Computed values

We ran rev-vdW-DF2 on Ga2B2N3P in Pmm2, #25 (at a pressure of 2 GPa) and found that its electron effective mass is 0.39 mₑ.
We ran PET-OMAD-S (machine-learned potential) on CsPbClBr2 in P4/mmm (-4.5% uniaxial strain along [100], other dimensions held) and found that its energy relative to the unstrained structure is 15.42 meV atom⁻¹ and its uniaxial stress (+ tensile, − compressive) is -3.074 GPa.